Calculated properties

Q: What does r²SCAN+rVV10 give for lithium and hafnium co-doped AlN, hexagonal BN-like polymorph with planarity enforced, 12.5% and 25% of cation sites respectively (fully relaxed Al30Hf12Li6N48 supercell, one special quasi-random structure) (remark: not checked against measurements)?
A: The lattice parameter a is 3.444 Å and the c-axis lattice constant is 4.273 Å.

Q: What does LAK ΔSCF on r²SCAN geometries give for an In atom (with a share of the trapped electrons; neighbours O at 2.14, 2.14, 2.22 and 2.52 Å; nearest metal Zn at 2.61 Å; 2.33 Å from the defect) at an O vacancy holding one H (charge -1; as H on metal; the missing O was bonded to 3 In; nearest metals In at 2.1 Å, In at 2.2 Å, In at 2.3 Å, Zn at 3.1 Å and Zn at 3.2 Å) in In-Zn-O in the amorphous phase (In:Zn at. ratio 1:1) (remark: not checked against measurements; a learned potential made the glass; it may ionize in a larger cell; metals trap two of the electrons, and in HSE06 such forms are almost never as stable as charge +1; without the cell's charged background, about 0.2 eV higher per unit of positive charge)?
A: The EB(In 3d) − ⟨EB(In 3d, defect-free film)⟩ is -0.52 eV.

Task: estimate the r²SCAN ΔSCF on r²SCAN+rVV10 geometries result for a surface N atom (bonded to H and Si, and to W of the adsorbate; level with the adsorbate-free surface's top heavy atom) beside reacted WF6 (split into F5W (on N) and F (on Si)) on amorphous Si3N4 terminated with 4.3 F and 4.3 NH per nm² (0.86 nm⁻² coverage) (remark: its lab check passed, but had no case like this; one small patch, and a learned potential made the glass; the surface is metastable, as it has a lower form; other products may be lower).
Answer: binding energy Eb of the nitrogen 1s level with respect to the vacuum level of the surface without adsorbates (calibrated to one measured line) 403.51 eV, N 1s binding energy shift relative to the substrate peak 0.69 eV, N 1s XPS shift due to initial-state effects, measured from the substrate's own peak 0.63 eV and final-state (screening) contribution to the N 1s binding energy shift from the substrate line 0.06 eV

Task: estimate the BEEF-vdW on rescaled rev-vdW-DF2 geometries result for atomic N on the Mo/Si-terminated tetragonal MoSi2(110) surface (1.9 N atoms/nm², most stable site) (remark: the same calculation in rev-vdW-DF2 missed its lab check on pure metals).
Answer: adsorption energy of N relative to gas-phase NH3 − 3/2 H2 (negative = exothermic) -0.35 eV

Q: What does transition-state theory on HSE06-D3(BJ)//r²SCAN+rVV10 give for the reaction N2H4(g) + CH3* → N2H3* + CH4(g) (exchange with a surface group; the molecule's H atom bonds to the surface group's C atom, and the rest of the molecule stays on the surface) at a surface In atom on (0001) surface of InN, hydrogen-terminated away from the reaction site (θ_H = 0.75 ML, neighbouring In site occupied by H, cell area 1.30 nm²) (remark: not checked against measurements)?
A: The common logarithm of the barrier-crossing frequency per free site, in s⁻¹, from the gas at 1 Torr and 550 °C is 2.6, the common logarithm of the barrier-crossing frequency per free site, in s⁻¹, from the gas at 1 Torr and 700 °C is 2.4, the log10 k (s⁻¹) for barrier crossing from the adsorbed state, 400 °C is 2.7, the log10 k (s⁻¹) for barrier crossing from the adsorbed state, 550 °C is 4.4 and the log10 k (s⁻¹) for barrier crossing from the adsorbed state, 700 °C is 5.7.

Q: What does r²SCAN ΔSCF on r²SCAN+rVV10 geometries give for an O atom (bonded to C and Zr; one of 4 alike) of intact adsorbed Zr(OiPr)4 on α-cristobalite SiO2(101) with 4.9 single silanols per nm² (coverage 0.61 per nm²) (remark: not checked against measurements; at best metastable, as a reacted form is lower)?
A: The core-level O 1s binding-energy shift (relative to O bonded to C and Zr in gaseous Zr(OiPr)4) is -0.16 eV, the initial-state part of the O 1s shift (relative to O bonded to C and Zr in gaseous Zr(OiPr)4) is 0.42 eV and the final-state (screening) part of the O 1s shift (relative to O bonded to C and Zr in gaseous Zr(OiPr)4) is -0.58 eV.

Q: What does r²SCAN give for (Sc, Mo) co-doped monoclinic Hf0.5Zr0.5O2 (P21/c) with 12.5% Sc and 6.25% Mo on the cation sites (fully relaxed Hf13Zr13Sc4Mo2O64 supercell, one special quasi-random structure) (remark: not checked against measurements)?
A: The min(apc, bpc, cpc) is 5.113 Å, the middle pseudocubic lattice parameter is 5.186 Å and the largest of the three pseudocubic cell lengths is 5.293 Å.

Q: What does r²SCAN give for H_i in a-In-Ti-O (In:Ti = 5:1) (155-atom model no. 2) (remark: a learned potential made the glass; not checked against measurements)?
A: The average relative energy across all O sites, with the most stable configuration found as zero, charge +1 is 0.95 eV and the standard deviation of the energy over all O sites, charge +1 is 0.36 eV.

Q: What does transition-state theory on r²SCAN+rVV10 give for a single Co adatom on Mo(110) with Ga in a quarter of its top layer (remark: not checked against measurements; the added element's arrangement is assumed)?
A: The single-path hopping rate in the most favorable direction at 25 °C is 120 s⁻¹, the single-path hopping rate in the most favorable direction at 100 °C is 13000 s⁻¹, the single-path hopping rate in the most favorable direction at 250 °C is 2.8e+06 s⁻¹ and the single-path hopping rate in the most favorable direction at 400 °C is 5.4e+07 s⁻¹.

Q: What does HSE06 give for w-Zn0.67Mg0.33O with Na at 8.33% of the metal sites and charge-balancing vacancies at 4.17% of the O sites (fully relaxed Zn28Mg16Na4O46 supercell, one special quasi-random structure) (remark: not checked against measurements)?
A: The static dielectric constant perpendicular to c at fixed strain is 6.97 and the static relative permittivity εr along c at constant strain is 7.86.

Q: What does harmonic transition-state theory on RPBE//rev-vdW-DF2 give for the surface reaction Si2H6(a) → SiH3SiH2(a) + H(a) on the Si termination of NiSi2(111) in the presence of 15.6 preadsorbed Si atoms per nm² (surface cell area 1.15 nm²)?
A: The log10 of the reactive sticking coefficient at 300 °C is -12.0.

Task: estimate the detailed balance with unit sticking on RPBE//rev-vdW-DF2 result for CH3N(CH3)CH2CH2NCH2 adsorbate on NiAl(100), Al-terminated (remark: the same calculation in rev-vdW-DF2 missed its lab check on binding energies).
Answer: desorption rate constant at 200 °C, log10(k/s⁻¹) 1.8, desorption rate constant at 300 °C, log10(k/s⁻¹) 5.0 and desorption rate constant at 400 °C, log10(k/s⁻¹) 7.3

Task: estimate the harmonic transition-state theory on rev-vdW-DF2 result for the reaction Co(CH2CHCH2)(CO)3* → Co(CH2CHCH2)(CO)2* + CO* on Co/Si-terminated CoSi(100) precovered with 2.6 N(CH3)2 per nm² (1.56 nm² cell) (remark: this method missed its lab check on clean surfaces' barriers; an adsorbed state may be short-lived; may be too fast, as any rise to the separated fragments isn't counted).
Answer: log10(k1/s⁻¹), forward step, T = 200 °C 11.8, log10(k1/s⁻¹), forward step, T = 300 °C 12.1 and log10(k1/s⁻¹), forward step, T = 400 °C 12.3

Q: What does r²SCAN give for a Ga atom (bonded to 4 O; 3.92 Å from the defect) at an O vacancy with one H 4.0 Å away (charge -1; as H on metal; the missing O was bonded to 1 In, 1 Ga and 1 Zn; the metals nearest to the vacant site are Ga at 1.4 Å, In at 1.7 Å, Zn at 2.2 Å, Zn at 3.3 Å and In at 3.5 Å) in amorphous InGaZnO4 (remark: not checked against measurements; a learned potential made the glass; metals trap two of the electrons, and in HSE06 such forms are almost never as stable as charge +1; without the cell's charged background, about 0.2 eV higher per unit of positive charge; with the core hole its sign may differ)?
A: The initial-state Ga 1s core-level shift (CLS) from the mean Ga binding energy in the defect-free film is 0.16 eV and the defect-induced initial-state shift in the Ga 1s binding energy of the same atom is 0.07 eV.

Q: What does transition-state theory on RPBE with PBEsol's prefactor give for a single F adatom on Ru(10-10) (remark: the same calculation in r2SCAN+rVV10 missed its lab check on barriers; the slab's magnetism may be an artefact)?
A: The site-to-site jump frequency per path along the second-easiest direction at 25 °C is 560 s⁻¹, the site-to-site jump frequency per path along the second-easiest direction at 100 °C is 61000 s⁻¹, the site-to-site jump frequency per path along the second-easiest direction at 250 °C is 1.3e+07 s⁻¹ and the site-to-site jump frequency per path along the second-easiest direction at 400 °C is 2.5e+08 s⁻¹.

Task: estimate the r²SCAN result for Hf-doped GaN (P63mc, 6.25% of Ga sites substituted, 2.7×10²¹ cm⁻³) (periodically repeated neutral dopants, lattice constants fixed at the undoped r2SCAN values, no SOC) (remark: the same calculation in HSE06 missed its lab check).
Answer: computed carrier-induced bandgap shift at matched electron density (undoped host, uniform neutralising background) -0.053 eV, optical band gap widening (undoped host, same electron concentration, jellium background) 2.169 eV, electron optical effective mass (undoped host, same electron concentration, jellium background) 0.637 mₑ and unscreened plasma energy Ep of the undoped host with an equal conduction-electron density on a uniform positive background 2.44 eV

Task: estimate the harmonic transition-state theory on RPBE//rev-vdW-DF2 result for bond cleavage in CH3OH* to yield CH2OH* and H* on Ir(111) with an acetylacetonate adlayer of 1.9 ligands nm⁻² (1.61 nm² cell, acac: acetylacetonate) (remark: any barrier to entering the layer is left out).
Answer: decadic logarithm of the reactive sticking coefficient at 300 °C in the absence of blocking by the layer -9.3

Task: estimate the PBE0-D3(BJ)/SMD//B3LYP-D4 result for the cleavage of the Ga–N bond by HCl in water for the GaF2(H2O)-NHGa(OH)2(H2O) cluster model of GaN (3 extra explicit H2O, [preassociated etchant] = 1 M, via initial coordination of the entering group to the metal) (remark: this method missed its lab check; the change with temperature is unreliable; the metal has fewer neighbors than in many solids, so may react far more easily than its film; the metal may hold too few waters; ωB97M-V's barriers on metals are below measured ones; forms with a further bridge, which can be much lower, were left out).
Answer: per-bond log10 TST rate (rate in s⁻¹) for 1 M preassociated etchant at T = 80 °C 2.0

Task: estimate the r²SCAN+rVV10//rev-vdW-DF2 result for the reaction 9/4 MoSi2(s) + Mo(PF3)6(g) → 11/4 MoP2(s) + 1/2 MoP(s) + 9/2 SiF4(g) (remark: this method missed its lab check, putting depositions too far uphill).
Answer: Gibbs free energy change at 200 °C for gaseous reactants and products each at 1 bar -16.79 eV, Gibbs free energy change at 300 °C for gaseous reactants and products each at 1 bar -17.26 eV and Gibbs free energy change at 400 °C for gaseous reactants and products each at 1 bar -17.73 eV

Task: estimate the PBE0-D3(BJ)/SMD//B3LYP-D4 result for Si-N bond breaking by acid hydrolysis (H3O⁺ in water, Si3N4 cluster model SiF3-N(SiH3)2) (4 additional explicit water molecules, 1 M etchant, associative mechanism) (remark: this method missed its lab check; probably too high, as the hydronium must stay beside the bond).
Answer: Gibbs free energy of the product complex relative to the separated reactants at 25 °C -7.3 kJ mol⁻¹

Task: estimate the r²SCAN ΔSCF on r²SCAN+rVV10 geometries result for a surface O atom (bonded to 3 Al, and to B of the adsorbate; 0.1 Å above the adsorbate-free surface's top heavy atom) beside intact adsorbed BMe3 on bare α-Al2O3(0001) (coverage 0.73 per nm²) (remark: its lab check passed, but had no case like this).
Answer: binding energy Eb of the oxygen 1s level with respect to the vacuum level of the surface without adsorbates (calibrated to one measured line) 536.43 eV, O 1s binding energy shift relative to the substrate peak 1.09 eV, O 1s XPS shift due to initial-state effects, measured from the substrate's own peak 1.02 eV and final-state (screening) contribution to the O 1s binding energy shift from the substrate line 0.07 eV

Q: What does RPBE give for a supported cluster of 2 niobium atoms on bare β-Mo2N(001) (lowest-energy geometry found, no chemical reaction with the support) (remark: the same calculation in r2SCAN+rVV10 missed its lab check; rests on an intact structure that is metastable against reacting with the surface)?
A: The Eb/n relative to isolated adatoms (positive = attractive) is 0.35 eV, the energy to remove one atom from the cluster as an isolated adatom is 0.70 eV, the energy per atom above the bulk-metal reference is 1.43 eV and the per-atom atomisation energy of the adsorbed cluster into gas-phase atoms, leaving the clean slab is 4.95 eV.

Task: estimate the HSE06 on r²SCAN geometries result for an O atom (bonded to 1 In and 2 Ga; 2.82 Å from the defect) at an O vacancy (charge 0; the missing O was bonded to 1 In and 2 Ga; nearest metals Ga at 1.5 Å, In at 1.6 Å, Ga at 2.6 Å, Ga at 3.3 Å and In at 3.4 Å) in In-Ga-O in the amorphous phase (In:Ga at. ratio 1:1) (remark: such values missed their lab check; a learned potential made the glass).
Answer: ¹⁷O quadrupole coupling C_Q (eQV_zz/h) 5.82 MHz

Q: What does LAK on r²SCAN geometries give for an O atom (bonded to 4 In at 2.12 to 2.26 Å) in amorphous In-Zn oxide (In:Zn = 5:1) (defect-free, quenched sample 4) (remark: such values missed their lab check; a learned potential made the glass)?
A: The ¹⁷O quadrupole coupling C_Q (eQV_zz/h) is 1.90 MHz.

Task: estimate the HSE06 on r²SCAN geometries result for interstitial Si at the C core of the Lomer edge dislocation in SiC (F-43m) (Burgers vector 1/2⟨110⟩, line along ⟨110⟩, glide plane (001), core structure: 5/7 ring, one defect per 12.3 Å of line) (remark: the same calculation in r2SCAN missed its lab check in Si; may be much too strong, as the cell's other dislocations add to the shear; an electronic state is unsure; the crystal between the cell's cores is strongly sheared).
Answer: defect–dislocation interaction energy, attraction counted as positive, Fermi energy 0.34 eV above the valence band edge 2.59 eV and defect–dislocation interaction energy, attraction counted as positive, Fermi energy 2.18 eV above the valence band edge 5.63 eV

Q: What does LAK with a full core hole on r²SCAN geometries give for an O atom (neighbours In at 2.03 Å (which has 5 O), In at 2.08 Å (3 O), In at 2.09 Å (5 O); 2.55 Å from the defect) at an O vacancy (charge 0; the missing O was bonded to 3 In; nearest metals In at 1.5 Å, In at 2.2 Å, In at 2.6 Å, In at 3.5 Å and Zn at 3.5 Å) in amorphous In-Ga-Zn-O (In:Ga:Zn = 5:1:6) (1 eV broadening applied, energy calibrant: measured ZnO peak) (remark: not checked against measurements; a learned potential made the glass; includes a lasting rearrangement of the glass)?
A: The O K-edge absorption cross section at the 1st of 4 peaks is 0.70 Mb, the X-ray absorption cross-section σ at the 2nd of 4 O K-edge peaks is 0.58 Mb, the maximum cross-section of the 3rd of 4 peaks in the O K-edge absorption spectrum is 0.57 Mb and the O K-edge XAS peak cross-section (peak 4 of 4) is 0.50 Mb.

Task: estimate the HSE06 on r²SCAN geometries result for Sb_P at the P core of the 30° Shockley partial dislocation in indium monophosphide (F-43m, cubic) (Burgers vector 1/6⟨112⟩, line along ⟨110⟩, glide plane (111), core structure: glide set, with its core atoms paired along the line, one defect per 16.7 Å of line) (remark: the same calculation in r2SCAN missed its lab check in Si).
Answer: defect–dislocation interaction energy at defect charge q = 0, with attraction counted as positive 0.27 eV

Task: estimate the HISS result for a platinum–sulfur defect pair (PtSi–SSi) in diamond cubic elemental silicon (Fd-3m, cubic) (spin state with total moment 1 μB for defect charge +1 and 2 μB for defect charge 0) (remark: the spin is unsure).
Answer: ΔQ (+1/0) 1.51 amu^½ Å and maximum ionic displacement between the +1 and 0 charge states 0.10 Å

Task: estimate the G0W0@ωB97X-D3(BJ)//ωB97X-D3(BJ) result for gaseous HfF4(OMe2) (name: (dimethyl ether)tetrafluorohafnium) (remark: not checked against measurements).
Answer: BE of occupied level 1 (levels counted from the highest, degeneracies grouped) 12.2 eV, BE of occupied level 2 (levels counted from the highest, degeneracies grouped) 14.0 eV, BE of occupied level 3 (levels counted from the highest, degeneracies grouped) 14.1 eV, BE of occupied level 4 (levels counted from the highest, degeneracies grouped) 14.5 eV, BE of occupied level 5 (levels counted from the highest, degeneracies grouped) 14.8 eV and BE of occupied level 6 (levels counted from the highest, degeneracies grouped) 15.3 eV

Q: What does r²SCAN+rVV10 give for the band of the symmetric C-H stretch of CH3 bonded to Si (3 modes per cell) at the reacting site after the step SiMe3(NMe2) → SiMe3* + NMe2* on bare GaAs(110) (cell area 1.4 nm²) (remark: the product may have lower forms)?
A: The minimum harmonic wavenumber among the band's modes is 2985 cm⁻¹ and the harmonic wavenumber of the highest mode in the band is 3010 cm⁻¹.

Task: estimate the r²SCAN result for F at an O vacancy near the interface of SiO2 with Si-strained Si0.75Ge0.25(001) (0.4 Å from interface 1 on the amorphous SiO2 side) (remark: one site in one model; one charge is only metastable; its depth differs with its charge; the same calculation in HSE06 missed its lab check).
Answer: 0/-1 trap level above the Si0.75Ge0.25 valence band edge 0.67 eV

Q: What does LDA + Kubo-Greenwood on PBEsol geometries give for a random distribution of nickel vacancies in trinickel aluminide (Pm-3m, cubic) (12.0 per 100 lattice sites, i.e. 16% of the Ni sublattice, ferromagnetic initialization, static lattice, directionally averaged, two-current model) (remark: spin mixing could raise it; spin-orbit coupling, which is left out, would probably raise it; any ferromagnetism of this host is weak, and may not be real; a cell changed shape, which a film might not allow)?
A: The residual electrical resistivity is 67.2 micro-ohm cm and the concentration-normalised residual resistivity of the defects is 5.6 μΩ cm per % of sites.